* gas-phase dissociative ionization e⁻ + Cu(acac)(N2) → Cu(N2)⁺ + acac + 2 e⁻, acac: acetylacetonato: r2SCAN-D4//ωB97X-D3(BJ) (remark: not checked against measurements) 0 K thermochemical limit for the reaction 11.54 eV
* gas-phase dissociative electron attachment e⁻ + SnMe3(NCO) → SnMe2(NCO)⁻ + CH3: B2GP-PLYP-D3(BJ)//ωB97X-D3(BJ) (remark: not checked against measurements) 0 K thermochemical limit for the reaction 0.44 eV
* process Ga(O2CH)2(g) + e⁻ → Ga(O2CH)(g) + O2CH⁺(g, rearranged) + 2e⁻: ωB97M-V//ωB97X-D3(BJ) (remark: not checked against measurements) 0 K thermochemical limit for the reaction 9.76 eV
* gas-phase reaction e + InH3(C2H4) → InH3⁺ + C2H4 + 2e (dissociative ionization, cation as a weakly bound fragment complex): PBE0-D3(BJ)//ωB97X-D3(BJ) (remark: not checked against measurements) 0 K thermochemical limit for the reaction 9.81 eV
* gas-phase DEA reaction SnHBr + e⁻ → SnBr + H⁻: PBE0-D3(BJ)//ωB97X-D3(BJ) (remark: not checked against measurements) 0 K thermochemical limit for the reaction 1.82 eV
* gas-phase dissociative electron attachment e⁻ + hmds → (CH3)3SiN + SiMe3⁻, parent molecule: bis(trimethylsilyl)aminyl radical: r2SCAN-D4//ωB97X-D3(BJ) (remark: not checked against measurements) 0 K thermochemical limit for the reaction 3.59 eV
* the gas-phase dissociative electron attachment e⁻ + AsO(OH) → As(OH) + O⁻: r2SCAN-D4//ωB97X-D3(BJ) (remark: not checked against measurements) 0 K thermochemical limit for the reaction 4.12 eV
* the gas-phase dissociative ionization e⁻ + AlH3(PMe3) → AlH2(PMe3) + H⁺ + 2 e⁻: CCSD(T)//ωB97X-D3(BJ) (remark: not checked against measurements) 0 K thermochemical limit for the reaction 17.19 eV
* gas-phase dissociative electron attachment e⁻ + RuCpCl(CO) → RuCp(CO)⁻ + Cl: ωB97M-V//ωB97X-D3(BJ) (remark: not checked against measurements) 0 K thermochemical limit for the reaction 2.95 eV
* gas-phase dissociative electron attachment e⁻ + Cu(NH2)(acac) → Cu(NH2) + acac⁻, acac: acetylacetonato: PBE0-D3(BJ)//ωB97X-D3(BJ) (remark: not checked against measurements; the double hybrid and the other functionals disagree) 0 K thermochemical limit for the reaction 0.63 eV
* gas-phase DEA reaction WO2H2 + e⁻ → WO2H⁻ + H: B2GP-PLYP-D3(BJ)//ωB97X-D3(BJ) (remark: not checked against measurements; a ground state's spin is unsure) 0 K thermochemical limit for the reaction 1.47 eV
* gas-phase DEA reaction HfI2 + e⁻ → HfI + I⁻: ωB97M-V//ωB97X-D3(BJ) (remark: not checked against measurements; spin-contaminated) 0 K thermochemical limit for the reaction 0.80 eV
* gas-phase dissociative ionization e⁻ + SiH2(SMe) → SiH(SMe) + H⁺ + 2 e⁻: PBE0-D3(BJ)//ωB97X-D3(BJ) (remark: not checked against measurements) 0 K thermochemical limit for the reaction 15.92 eV
* gas-phase dissociative electron attachment e⁻ + InH(NMe2) → InH + NMe2⁻: B2GP-PLYP-D3(BJ)//ωB97X-D3(BJ) (remark: not checked against measurements) 0 K thermochemical limit for the reaction 0.65 eV
* NH2⁺ + InF + 2e⁻ fragmentation channel of gas-phase InF(NH2) under electron impact: CCSD(T)//ωB97X-D3(BJ) (remark: not checked against measurements) 0 K thermochemical limit for the reaction 11.90 eV
* the gas-phase dissociative ionization e⁻ + LaBr2(NH2) → LaBr(NH2) + Br⁺ + 2 e⁻: PBE0-D3(BJ)//ωB97X-D3(BJ) (remark: not checked against measurements) 0 K thermochemical limit for the reaction 16.47 eV